Computed values

- CaSc2TiO6 (R3): r2SCAN rms displacement at 298 K (O, c) 0.080 Å, rms displacement at 298 K (O, perpendicular to c) 0.076 Å
- orthorhombic MgPdPt₂O₆ (Cmmm): r2SCAN rms displacement at 298 K (Mg, a) 0.114 Å, rms displacement at 298 K (Mg, b) 0.084 Å, rms displacement at 298 K (Mg, c) 0.071 Å, rms displacement at 298 K (Pd, a) 0.052 Å, rms displacement at 298 K (Pd, b) 0.052 Å, rms displacement at 298 K (Pd, c) 0.062 Å
- monoclinic SrAgF₄ (C2/m): r2SCAN rms displacement at 298 K (F, a) 0.126 Å, rms displacement at 298 K (F, b) 0.126 Å, rms displacement at 298 K (F, c) 0.124 Å
- tetragonal ordered CdSn₀.₅Ge₀.₅As₂ (I4̄): r2SCAN+rVV10 rms displacement at 298 K (As, c) 0.110 Å, rms displacement at 298 K (As, perpendicular to c) 0.104 Å
- rhombohedral MoSiP₃O₁₁ (R3̄c): r2SCAN+U rms displacement at 298 K (O, c) 0.104 Å, rms displacement at 298 K (O, perpendicular to c) 0.102 Å
- orthorhombic MgTa₂O₆ (Pbcn): r2SCAN rms displacement at 298 K (Mg, a) 0.075 Å, rms displacement at 298 K (Mg, b) 0.077 Å, rms displacement at 298 K (Mg, c) 0.070 Å, rms displacement at 298 K (Ta, a) 0.057 Å, rms displacement at 298 K (Ta, b) 0.058 Å, rms displacement at 298 K (Ta, c) 0.054 Å
- monoclinic Sr₂HoMoO₆ (P2₁/c): r2SCAN+U rms displacement at 298 K (Mo, a) 0.057 Å, rms displacement at 298 K (Mo, b) 0.057 Å, rms displacement at 298 K (Mo, c) 0.056 Å, rms displacement at 298 K (O, a) 0.091 Å, rms displacement at 298 K (O, b) 0.093 Å, rms displacement at 298 K (O, c) 0.092 Å
- triclinic MgFeF₆ (P1̄): r2SCAN+U rms displacement at 298 K (Mg, a) 0.100 Å, rms displacement at 298 K (Mg, b) 0.104 Å, rms displacement at 298 K (Mg, c) 0.091 Å, rms displacement at 298 K (Fe, a) 0.086 Å, rms displacement at 298 K (Fe, b) 0.089 Å, rms displacement at 298 K (Fe, c) 0.082 Å
- monoclinic Pb₂PdBr₆ (P2₁/c): r2SCAN+rVV10 rms displacement at 298 K (Br, a) 0.138 Å, rms displacement at 298 K (Br, b) 0.152 Å, rms displacement at 298 K (Br, c) 0.161 Å
- inverse weberite MnGaF₅·2H₂O: r2SCAN+U rms displacement at 298 K (Mn, a) 0.088 Å, rms displacement at 298 K (Mn, b) 0.101 Å, rms displacement at 298 K (Mn, c) 0.109 Å, rms displacement at 298 K (Ga, a) 0.072 Å, rms displacement at 298 K (Ga, b) 0.080 Å, rms displacement at 298 K (Ga, c) 0.092 Å
- orthorhombic NiPt₅ (Cmmm): r2SCAN rms displacement at 298 K (Ni, a) 0.078 Å, rms displacement at 298 K (Ni, b) 0.078 Å, rms displacement at 298 K (Ni, c) 0.082 Å, rms displacement at 298 K (Pt, a) 0.070 Å, rms displacement at 298 K (Pt, b) 0.069 Å, rms displacement at 298 K (Pt, c) 0.069 Å
- tetragonal AgAuAl₂Te₄ (I4̄): r2SCAN+rVV10 rms displacement at 298 K (Te, c) 0.133 Å, rms displacement at 298 K (Te, perpendicular to c) 0.123 Å
- rhombohedral AuOCl (R3̄): r2SCAN rms displacement at 298 K (Au, c) 0.090 Å, rms displacement at 298 K (Au, perpendicular to c) 0.090 Å, rms displacement at 298 K (O, c) 0.102 Å, rms displacement at 298 K (O, perpendicular to c) 0.099 Å, rms displacement at 298 K (Cl, c) 0.125 Å, rms displacement at 298 K (Cl, perpendicular to c) 0.157 Å
- orthorhombic antiperovskite Sr₃SiO: r2SCAN+rVV10 rms displacement at 298 K (O, a) 0.090 Å, rms displacement at 298 K (O, b) 0.090 Å, rms displacement at 298 K (O, c) 0.091 Å
- tetragonal RuSbO₄ (I4₁md): r2SCAN rms displacement at 298 K (Ru, c) 0.045 Å, rms displacement at 298 K (Ru, perpendicular to c) 0.051 Å, rms displacement at 298 K (Sb, c) 0.046 Å, rms displacement at 298 K (Sb, perpendicular to c) 0.053 Å, rms displacement at 298 K (O, c) 0.061 Å, rms displacement at 298 K (O, perpendicular to c) 0.077 Å
- α-PbO2-type MnF₂: r2SCAN+U rms displacement at 298 K (Mn, a) 0.095 Å, rms displacement at 298 K (Mn, b) 0.097 Å, rms displacement at 298 K (Mn, c) 0.093 Å, rms displacement at 298 K (F, a) 0.123 Å, rms displacement at 298 K (F, b) 0.122 Å, rms displacement at 298 K (F, c) 0.116 Å
- BaMn(PO4)F2 (P21/c): r2SCAN+U rms displacement at 298 K (F, a) 0.117 Å, rms displacement at 298 K (F, b) 0.106 Å, rms displacement at 298 K (F, c) 0.114 Å
- triclinic Na₆Be₈O₁₁ (P1̄): r2SCAN rms displacement at 298 K (O, a) 0.106 Å, rms displacement at 298 K (O, b) 0.084 Å, rms displacement at 298 K (O, c) 0.110 Å
- chalcopyrite BeSiP₂: r2SCAN rms displacement at 298 K (Be, c) 0.085 Å, rms displacement at 298 K (Be, perpendicular to c) 0.084 Å, rms displacement at 298 K (Si, c) 0.070 Å, rms displacement at 298 K (Si, perpendicular to c) 0.071 Å, rms displacement at 298 K (P, c) 0.071 Å, rms displacement at 298 K (P, perpendicular to c) 0.070 Å
- orthorhombic Cu₃AsS₄: r2SCAN rms displacement at 298 K (S, a) 0.095 Å, rms displacement at 298 K (S, b) 0.094 Å, rms displacement at 298 K (S, c) 0.089 Å
- SrCaMgSi2O7 (P21): r2SCAN rms displacement at 298 K (O, a) 0.091 Å, rms displacement at 298 K (O, b) 0.113 Å, rms displacement at 298 K (O, c) 0.108 Å
- monoclinic CrPSe₄ (C2/m): r2SCAN+rVV10 rms displacement at 298 K (Cr, a) 0.084 Å, rms displacement at 298 K (Cr, b) 0.091 Å, rms displacement at 298 K (Cr, c) 0.114 Å, rms displacement at 298 K (P, a) 0.083 Å, rms displacement at 298 K (P, b) 0.100 Å, rms displacement at 298 K (P, c) 0.112 Å
- tetragonal CuHg₂GaTe₄ (I4̄2m): r2SCAN+rVV10 rms displacement at 298 K (Te, c) 0.122 Å, rms displacement at 298 K (Te, perpendicular to c) 0.124 Å
- BaCa2RhO5 (Immm): r2SCAN rms displacement at 298 K (Ba, a) 0.088 Å, rms displacement at 298 K (Ba, b) 0.078 Å, rms displacement at 298 K (Ba, c) 0.087 Å, rms displacement at 298 K (Ca, a) 0.079 Å, rms displacement at 298 K (Ca, b) 0.074 Å, rms displacement at 298 K (Ca, c) 0.067 Å